First-principles data

## NaICl2 (11-20) surface in P6_3/mmc, #194, slab thickness = 10.9 Å
r2SCAN results
conduction band minimum below the vacuum level: 4.26 eV

## Sr2HfS4 (100) surface in Pbam, #55, slab thickness = 14.6 Å
HSE12s+SOC results
conduction band minimum below the vacuum level: 3.30 eV

## ZnAlPS, film with its surfaces parallel to the (11-20) planes, thickness: approx. 13 Å, indexing: ordered cell
LDA results
conduction band minimum below the vacuum level: 4.22 eV

## rutile titanium dioxide (110) surface in P4_2/mnm, #136, slab thickness = 13.0 Å
PBEsol results
conduction band minimum below the vacuum level: 5.32 eV
experimental value: TiO2 (rutile, P42/mnm): electron affinity = 4 eV

## full-Heusler Sr2AuBi (110) surface, slab thickness = 13.9 Å
HSE12s results
conduction band minimum below the vacuum level: 2.95 eV

## BiAsS3 (010) surface in Pnma, #62, slab thickness = 7.5 Å
PBEsol results
conduction band minimum below the vacuum level: 4.09 eV

## ordered Hg0.5Zn0.5S, film with its surfaces parallel to the (100) planes, slab thickness of about 10 Å, indexed in the ordered cell, S atoms nearest the surface replaced with Te
LDA results
conduction band minimum below the vacuum level: 4.39 eV

## ordered Mg0.5Cd0.5S (11-20) surface in R3m, #160, slab thickness = 10.2 Å
HSE06 results
conduction band minimum below the vacuum level: 3.50 eV

## yttrium tantalate (110) surface in Pmn2_1, #31, slab thickness = 9.7 Å
r2SCAN+SOC results
remark: doubtful: the cells may differ in a second way, such as a distortion that only some of them made, so their differences needn't come from the stated change
conduction band minimum below the vacuum level: 2.36 eV

## Si2Te in Cmcm, #63, free-standing 2D crystal, number of layers: 1
HSE06 results
remark: doubtful
conduction band minimum below the vacuum level: 4.11 eV

## Ti2SnO6 (10-10) surface in P-31m, #162, slab thickness = 13.0 Å
HSE06 results
conduction band minimum below the vacuum level: 4.28 eV

## SiAsS in P-1, #2, free-standing 2D crystal, 2-layer
LDA results
conduction band minimum below the vacuum level: 4.21 eV

## CuBO2 (110) surface in I-42d, #122, slab thickness = 15.2 Å
HSE06 results
conduction band minimum below the vacuum level: 2.81 eV

## ZrBrCl in R3m, sheet, 2 layers
LDA results
remark: doubtful
conduction band minimum below the vacuum level: 3.72 eV

## AgAsO3 in C2/m, (110) surface, 16.3 Å film
TASK results
conduction band minimum below the vacuum level: 4.37 eV

## MgSi2O5 in Cmcm, (001) surface, 19.2 Å film
MS0 results
conduction band minimum below the vacuum level: 3.37 eV

## Cu2SiS3 (100) surface in Cmc2_1, #36, slab thickness = 16.2 Å
HSE06 results
conduction band minimum below the vacuum level: 3.17 eV

## La2ZnPtO6 (11-20) surface in R-3, #148, slab thickness = 8.5 Å
HISS+SOC results
conduction band minimum below the vacuum level: 4.03 eV

## LiLuTe2 (11-20) surface in P-3m1, #164, slab thickness = 8.4 Å
r2SCAN+D3(BJ)-ATM results
conduction band minimum below the vacuum level: 3.49 eV

## ordered Rb0.5Na2.5As (010) surface in Immm, #71, slab thickness = 13.4 Å
sX-LDA results
conduction band minimum below the vacuum level: 2.57 eV

## ordered Mg0.75Zn0.25O (100) surface in Imm2, #44, slab thickness = 5.2 Å
HISS results
conduction band minimum below the vacuum level: 2.02 eV

## BaAl2Te4 (100) surface in P4/nbm, #125, slab thickness = 8.4 Å
PBEsol results
conduction band minimum below the vacuum level: 3.43 eV

## CaHgI2 (11-20) surface in R-3m, #166, slab thickness = 19.7 Å
HSEsol results
conduction band minimum below the vacuum level: 2.21 eV

## InGa2PSb2 (010) surface in Cm, #8, slab thickness = 8.5 Å
LDA results
conduction band minimum below the vacuum level: 3.95 eV

## ordered Sb2S0.5Te2.5, neutral vacant Te site (site 5 of 5) in a sheet, calculated in a cell of 20 atoms
PBEsol results
remark: doubtful
conduction band minimum below the vacuum level: 4.39 eV

## 3R-copper aluminum oxide (11-20) surface, slab thickness = 7.1 Å
HSE06 results
conduction band minimum below the vacuum level: 2.36 eV

## AgIn2SbTe2 (010) surface in Cmc2_1, #36, slab thickness = 11.8 Å
PBEsol results
conduction band minimum below the vacuum level: 4.07 eV

## Li2ZrO3 in Cmmm, (100) surface, 10.5 Å film
HSE06 results
conduction band minimum below the vacuum level: 1.74 eV

## ordered Cd0.8Zn0.2S (11-20) surface in R3m, #160, slab thickness = 4.0 Å
r2SCAN results
conduction band minimum below the vacuum level: 3.67 eV

## Ga3NP2 (100) surface in I-4m2, #119, slab thickness = 5.5 Å
HSEsol results
conduction band minimum below the vacuum level: 4.55 eV

## CdSnCl6 in R-3, (10-10) surface, 9.0 Å film
HSE06 results
conduction band minimum below the vacuum level: 5.61 eV

## La2ScTiO6 (010) surface in P2_1/c, #14, slab thickness = 11.3 Å
HSE06 results
conduction band minimum below the vacuum level: 1.68 eV